Calculated properties

Within PBEsol+U, a Mg_Mo center in scheelite-type MoO4Sr (1 in 4) is found to have a calculated largest eigenvalue gap in the neighborhood of the Fermi level of 2.555 eV and a calculated electronic gap between occupied and empty levels of 0.224 eV.
A (010) slab of Ga2In3P4Sb in No. 8 (8.2 Å film) was studied in HISS, where its CBM depth below vacuum equals 3.76 eV.
A Cr_Si[0] center in CCeCr2Si2 in No. 123 (24-atom cell) was studied in DFT (PBEsol), where its DOS near E_F (about ±0.4 eV) equals 1.229 states/eV per atom.
Within PBEsol+DMFT, the (100) surface of Co5Cu2 in Immm (3.7 Å film) is found to have a largest screened d-shell local moment in the paramagnetic phase of 1.587 μ_B, a highest instantaneous on-site magnetic moment of the d electrons of 1.851 μ_B and a quasiparticle mass enhancement 1/Z of 4.898.
A Ni_Rh center in AgCaH6Rh in No. 216 (1 in 4) was studied in PET-OMat-S (machine-learned potential), where its substitution energy E_sub equals 1.49 eV.
A Pd_Ir center in InIr2Sc4 in No. 166 (1 in 8) was studied in hybrid DFT (HSE06), where its substitution energy E_sub equals 0.38 eV.
Within hybrid DFT (HSE06), a neutral Hf-on-Ag antisite (site 2 of 2) in CsRbAg2HfSe4 in P2 (36-atom cell) is found to have a calculated largest eigenvalue gap in the neighborhood of the Fermi level of 1.531 eV, a calculated electronic gap between occupied and empty levels of 0.621 eV, a total spin magnetic moment of the cell of 1 μ_B and a highest spin magnetic moment among all atomic sites of 0.181 μ_B.
A Ta_Al[0] center (next to 6 Al and 6 Ta) in AlCTaTi in No. 187 (32-atom cell) was studied in hybrid DFT (HSE06), where its DOS near E_F (about ±0.4 eV) equals 0.303 states/eV per atom.
Within DFT (PBEsol), a Te_i[0] center in Hg6MgTe7 in No. 8 (42-atom cell, from the pure elements) is found to have an energy of formation of 1.19 eV.
SrCa3Sc2Ag8Ge6 in Fmm2 was studied in DFT (r2SCAN), where its avg. distance from Sr to its 12 NNs equals 3.339 Å.
Br substituting for O (next to 1 Nb) in KNbO3 in P4mm (1 in 18) was studied in mTASK, where its calculated largest eigenvalue gap in the neighborhood of the Fermi level equals 2.635 eV and its calculated electronic gap between occupied and empty levels equals 0.000 eV.
Within DFT (PBEsol), Cs2RbS2Se2Ta in No. 42 is found to have a bulk modulus B of 16 GPa.
Within mBJ, O4SiSn in No. 109 is found to have a calculated band-gap energy of 4.14 eV.
A (001) slab of MgS8V4 in No. 216 (14.6 Å film) was studied in HLE16, where its total magnetic moment per atom equals 0.46 Bohr magnetons per atom.
A (100) slab of As3BiPd4 in No. 44 (9.7 Å film) was studied in DFT (r2SCAN), where its average nearest-neighbor distance ⟨d_NN⟩ equals 2.507 Å, its z_max − z_min of the slab's atomic positions equals 7.947 Å and its closest atom–atom distance equals 2.396 Å.
A Pd_Al center in Al2Ru in No. 139 (5.56% Pd) was studied in hybrid DFT (HSE06), where its calculated electronic gap between occupied and empty levels equals 0.000 eV.